Simulation summary

Sr2RuSnO6 (space group I4/m), -1% biaxial strain in the (100) plane
functional: BLYP
remark: not the ground state
net magnetic moment μ: 0.2 μB/atom